Calculated properties

rhombohedral H3 Li1 Mg1 [#148] by WC => computed max. energy gap near E<sub>F</sub> 3.735 eV, computed ε(lowest unoccupied) − ε(highest occupied) 3.735 eV
monoclinic Ge1 Pb6 Se8 Sn1 [#8] by r2SCAN-L => conduction-band effective mass 0.24 mₑ
trigonal Cl6 Li1 Rb2 Ti1 [#164], neutral vacant rubidium site (Va<sub>Rb</sub>), 30-atom supercell by LC-ωPBE (remark: doubtful) => computed max. energy gap near E<sub>F</sub> 4.281 eV
cubic Al3 Co8 Ga4 Mn1 [#221] by DFT-HSE06 (remark: doubtful: it includes the strain energy of another functional's geometry) => formation energy per atom -0.26 eV per atom
TiO2 [I4/m], N substituting for O (2-fold site), 1 in 24 by DD-PBE0 => computed max. energy gap near E<sub>F</sub> 2.184 eV, computed ε(lowest unoccupied) − ε(highest occupied) 2.184 eV, total spin moment per cell 1 μ_B, maximum local spin moment 0.589 μ_B; vs experiment: undoped TiO2 (phase not stated): band gap 3.2 eV (pure)
monoclinic At1 Ba2 F1 O1 [#12], neutral vacant barium site (Va<sub>Ba</sub>) (5-fold site), 30-atom supercell by DFT-r2SCAN => computed max. energy gap near E<sub>F</sub> 3.324 eV, computed ε(lowest unoccupied) − ε(highest occupied) 0.000 eV
Se1 Te3 W2, vanadium incorporated on the tungsten sublattice (next to 2 Se and 4 Te) in a sheet, substitution level 1/12 by DFT-PBEsol (remark: doubtful) => work function φ 5.01 eV
ScSbO4 [Cmmm] by DFT-HSE06 => incompressibility 194 GPa
monoclinic Pd1 Sb5 Ti10 [#5], neutral titanium on the antimony site (Ti<sub>Sb</sub>) (next to 2 Pd and 8 Ti), 32-atom supercell by DFT-PBEsol => density of electronic states g(E) within roughly 0.4 eV on either side of the Fermi level 1.030 states/eV per atom
LiNi2Si, (110) film, about 10 Å thick, with Mg for the outermost Li by DFT-PBEsol => avg. NN distance r<sub>NN</sub> 2.347 Å, thickness d from the bottommost to the topmost atom 9.171 Å, minimum distance d<sub>min</sub> from a substitution site to any atom in the rest of the slab 2.567 Å
monoclinic Al2 Mg7 Zn2(100) slab [#12], thickness t = 10.6 Å by r2SCAN+rVV10 => density of electronic states g(E) within roughly 0.2 eV on either side of the Fermi level 0.394 states/eV per atom
hexagonal La3 Ni1 Pt2 Sn3(10-10) slab [#189], thickness t = 13.1 Å by HSEsol => computed electronic band gap 0.00 eV
CaGe2P2 [R-3m], Sn substituting for Ge, 1 in 14 by DFT (LDA) (remark: doubtful: it includes the strain energy of another functional's geometry) => substitutional energy -0.05 eV
Ru6Pt [C2/m], (100) surface, 4.4 Å film by DFT-r2SCAN => work function φ 4.64 eV
monoclinic Bi1 Ga1 Se3(010) slab [#11], thickness t = 11.7 Å by SOGGA => VBM depth below vacuum 5.44 eV
tetragonal Ca2 Pd2 Sr1(100) slab [#127], thickness t = 7.9 Å by DFT-HSE06 (remark: doubtful) => density of electronic states g(E) within roughly 0.2 eV on either side of the Fermi level 0.330 states/eV per atom
tetragonal Ag8 Sc1(110) slab [#139], thickness t = 6.1 Å by DFT-HSE06 => computed electronic band gap 0.00 eV
tetragonal Ge1 In7 Sr2 [#115], neutral strontium self-interstitial (Sr<sub>i</sub>), 30-atom cell, chemical potentials of the pure elements by DFT-r2SCAN => defect formation energy 2.69 eV
tetragonal Ag1 Y4 Zn1 [#123] by DFT-r2SCAN => density of electronic states g(E) within roughly 0.2 eV on either side of the Fermi level 1.293 states/eV per atom
trigonal Hf1 Ti3 Zn8 [#156], neutral vacant zinc site (Va<sub>Zn</sub>) (site 3 of 4), 36-atom cell, chemical potentials of the pure elements by AM05 (remark: doubtful: it includes the strain energy of another functional's geometry) => defect formation energy 2.42 eV
orthorhombic P4 S1 Sc8 Se3 [#42] by PET-OMAD-S (machine-learned potential) => incompressibility 87 GPa
monoclinic Hf1 S4 Zr1 [#15] by PET-OMAD-S+D3(BJ) (machine-learned potential) => mean atomic volume 20.3 Å³ per atom
orthorhombic Cl3 F1 Rb2 V1 [#71] by r2SCAN+D3(BJ)-ATM (remark: not the ground state) => net magnetic moment μ 0.43 μB/atom
monoclinic Cd5 S3 Te2 [#8], selenium incorporated on the sulfur sublattice (Se<sub>S</sub>) (site 2 of 3), substitution level 1/9 by HISS => computed max. energy gap near E<sub>F</sub> 1.048 eV, computed ε(lowest unoccupied) − ε(highest occupied) 1.048 eV; vs experiment: CdS0.6Te0.4 (alloy): optical gap 1.54 eV (film, direct allowed transition, Tauc plot)
orthorhombic Mg1 Sn2 Te4 Zn1 [#42] by PET-OMAD-S (machine-learned potential) => mean atomic volume 37.0 Å³ per atom
MgZr12Al3 [P4/mmm], Pb substituting for Al (site 2 of 2), 1 in 6 by vdW-DF2 (remark: doubtful: it includes the strain energy of another functional's geometry) => substitutional energy 1.15 eV
trigonal C1 Ge9 Si2 [#156], bismuth incorporated on the silicon sublattice (Bi<sub>Si</sub>) (site 2 of 2), substitution level 1/6 by HSE12 => density of electronic states g(E) within roughly 0.4 eV on either side of the Fermi level 0.085 states/eV per atom
Hf2NiCu3Ga2 [P3m1], (11-20) surface, 4.1 Å film by DFT-r2SCAN => avg. NN distance r<sub>NN</sub> 2.536 Å, extent of the slab's atomic coordinates along the surface normal 2.657 Å, shortest nearest-neighbor distance 2.467 Å
orthorhombic Mo1 Nb2 W2(010) slab [#42], thickness t = 9.0 Å by r2SCAN+rVV10 => density of electronic states g(E) within roughly 0.2 eV on either side of the Fermi level 0.718 states/eV per atom
orthorhombic Hf5 Ru6 Ta1 [#71], neutral tantalum on the hafnium site (Ta<sub>Hf</sub>) (site 1 of 3), 24-atom cell, chemical potentials of the pure elements by DFT-HSE06 (remark: doubtful: it includes the strain energy of another functional's geometry) => defect formation energy 1.29 eV
CoNi2Si3 [P21/m] by rSCAN (remark: doubtful: it includes the strain energy of another functional's geometry) => formation energy per atom -0.41 eV per atom
tetragonal Ac2 Mg1 O4 [#139] by SOGGA => ⟨ε<sub>∞</sub>⟩ 4.697, static refractive index n(0) averaged over directions 2.167, Δn (n<sub>e</sub> − n<sub>o</sub>) 0.051